DFT results

perovskite BaHfS3 | r²SCAN shifted to the HSE06 gap | refractive index for 589 nm light polarised parallel to the a-axis 2.64 | refractive index for 589 nm light polarised parallel to the b-axis 2.86 | refractive index nc at 589 nm 2.67
As2Se2Cl in P-1 | r²SCAN+rVV10 | cell volume per atom 29 Å3/atom
samarium rhodium hydride (SmRhH6) in R-3m, no. 166 | r2SCAN | ΔHf -0.5 eV atom⁻¹
RbAgIBr6 in Imm2 | r²SCAN+rVV10 | average Bader volume of Rb 27.2 Å³ | average Bader volume of Ag 24.7 Å³ | average Bader volume of I 33.2 Å³ | average Bader volume of Br 37.6 Å³
V6MnGa in Pm-3 | r2SCAN | lightness (L*) 83 | color coordinate a* 0.00 | colour coordinate b* 7 | CIELAB chroma C* 7
silver magnesium aluminum sulfide (Ag2MgAlS4) in I-4, no. 82 | r2SCAN | magnetization M 0.1 μ_B/atom
YbPt3 in Pm-3m | r2SCAN | mean Bader charge on ytterbium atoms 1.59 e | mean Bader charge on platinum atoms -0.53 e
Sc2CoPt in P4/mmm | r2SCAN | imaginary part of the interband dielectric function at 3 eV 13 | imaginary part of the interband dielectric function at 5 eV 11
calcium iron germanide (CaFe2Ge2) in C2/m, no. 12 | r2SCAN | magnetization M 0.0 μ_B/atom
copper magnesium tungsten oxide (CuMg2WO6) in P1, no. 1 | r2SCAN | shortest W–O distance 1.81 Å | shortest Cu–O distance 1.88 Å | shortest Mg–O distance 2.01 Å
NaTl2GdF6 in I4/m | r2SCAN | electron DOS mass mde 0.65 m₀ | CB effective density of states at 300 K 1.3e+19 cm^-3 | gap to the next-higher conduction band in the same spin channel 0.82 eV | spin splitting between the conduction band edges 0.04 eV | effective mass of a hole (m*h) 2.7 m₀ | density-of-states mass md* for holes 7.6 m₀
Ca-Y-Au compound CaYAu2 in P4/mmm, no. 123 | r2SCAN | C11 101 GPa | C12 52.3 GPa | C13 49.2 GPa | C33 98.9 GPa | C44 24.7 GPa | C66 30.2 GPa
MgRuBi in P4/nmm | r2SCAN | ε′(633 nm) 4.2 | imaginary permittivity ε″ at 633 nm 15
Rb2PaI4Cl2 in C2/m | HSE06 | calculated Eg (direct) 3.22 eV
potassium strontium molybdenum oxide (K3Sr2MoO6) in C2/m, no. 12 | r²SCAN+U shifted to the HSE06 gap | calculated excess of the optical onset over the energy gap 0.02 eV | photon energy at which the direct absorption coefficient reaches 10 μm⁻¹ 3.94 eV | coefficient of direct absorption for 589 nm light 3.3 per μm | theoretical maximum power conversion efficiency of a 0.5 μm thick solar cell from direct absorption 7.5 %
HoNi2Si2 in I4/mmm | r2SCAN | R at λ = 450 nm 38 % | R at λ = 550 nm 40 % | R at λ = 633 nm 49 % | R at λ = 650 nm 51 %